Simulation summary

r²SCAN+rVV10 gives (C4H6O4)(CH4N2S)2 [P-1] a distance to the next valence band of 0.02 eV.
r2SCAN gives Cs3NaIrO4 [C2/c] a volume of 23 Å³/atom.